Computed values

| formula | symmetry | case | theory | remark | a_iso(⁹¹Zr) [MHz] |
|---|---|---|---|---|---|
| monoclinic ZrO2 | P21/c | Cl on O's site next to Sc on Zr's site, charge +1, spin 1/2, on the O site with 3 Zr at a mean 2.09 Å, about C1 symmetry, nucleus: Zr with 7 O at 2.06 to 2.26 Å, 2.26 Å from the atom with the most spin | DD-PBE0 on HSE06 geometries | this charge is never the stable one; the isotropic part is numerically unsure by about 3 MHz; the isotropic part lacks core polarization | 6.79 |